Calculated properties

1. monoclinic indium orthotantalate: G0W0@r2SCAN theoretical Eg,dir − Eg (G0W0, no excitonic effects) 0.21 eV
2. GaAl2(PO4)3 in C2: G0W0@r2SCAN theoretical Eg,dir − Eg (G0W0, no excitonic effects) 0.12 eV
3. K2Mg2Si2O7 in No. 162: G0W0@r2SCAN theoretical Eg,dir − Eg (G0W0, no excitonic effects) 0.00 eV
4. BaAl2SiS6 in No. 1: G0W0@r2SCAN theoretical Eg,dir − Eg (G0W0, no excitonic effects) 0.11 eV
5. Rb3BAs2 in No. 15: G0W0@r2SCAN theoretical Eg,dir − Eg (G0W0, no excitonic effects) 0.38 eV
6. Be2(BO3)F in No. 167: G0W0@r2SCAN theoretical Eg,dir − Eg (G0W0, no excitonic effects) 0.00 eV
7. In2O(PO4) in No. 2: G0W0@r2SCAN theoretical Eg,dir − Eg (G0W0, no excitonic effects) 0.20 eV
8. C15H14ON2 in No. 2: G0W0@r2SCAN theoretical Eg,dir − Eg (G0W0, no excitonic effects) 0.00 eV
9. La2Te2S in Cmc21: G0W0@r2SCAN theoretical Eg,dir − Eg (G0W0, no excitonic effects) 0.03 eV
10. ZrSnO4 in No. 13: G0W0@r2SCAN theoretical Eg,dir − Eg (G0W0, no excitonic effects) 0.09 eV
11. Sr3Ga4O9 in No. 2: G0W0@r2SCAN theoretical Eg,dir − Eg (G0W0, no excitonic effects) 0.06 eV
12. TlHgSbTe3 in No. 36: G0W0@r2SCAN theoretical Eg,dir − Eg (G0W0, no excitonic effects) 0.23 eV
13. ilmenite-type magnesium metastannate: G0W0@r2SCAN theoretical Eg,dir − Eg (G0W0, no excitonic effects) 0.22 eV
14. In3AlN4 in No. 8: G0W0@r2SCAN theoretical Eg,dir − Eg (G0W0, no excitonic effects) 0.00 eV
15. wolframite indium orthoniobate: G0W0@r2SCAN theoretical Eg,dir − Eg (G0W0, no excitonic effects) 0.15 eV
16. wolframite-type zinc molybdenum oxide: G0W0@r2SCAN theoretical Eg,dir − Eg (G0W0, no excitonic effects) 0.00 eV
17. Y2MoO6 in No. 121: G0W0@r2SCAN theoretical Eg,dir − Eg (G0W0, no excitonic effects) 0.21 eV
18. Zn2SeS in No. 115: G0W0@r2SCAN theoretical Eg,dir − Eg (G0W0, no excitonic effects) 0.00 eV